DFT results

With PBE0-D3(BJ), we obtain for the gas-phase reaction Ba(MeCp)2 → Ba(MeCp) + MeCp a minimum Ba-C distance to the leaving ligand in the reactant of 2.901 Å, a d_max(Ba-C) to the leaving ligand in the reactant of 2.950 Å, an overall Wiberg-Mayer bond order between the leaving ligand and the rest of the complex of 0.37, a q_Bader(leaving ligand) in the reactant of -0.73 e and a vertical bond dissociation energy, electronic energy only of 377 kJ mol⁻¹.